DFT results

hydroxylated bixbyite Y2O3(111), with 3.1 bridging OH per nm², surface Y atom (bonded to 5 O; 1.4 Å below the adsorbate-free surface's top heavy atom) beside the adsorbed product of the step O-H* + HfCl4 → O-HfCl3* + HCl, coverage 0.52 per nm²; PBEsol ΔSCF on r²SCAN+rVV10 geometries (remark: its lab check passed, but had no case like this; the product may have lower forms; less sure for a transition metal in a compound); core-level Y 3d5/2 binding-energy shift (relative to the substrate's own line) 0.33 eV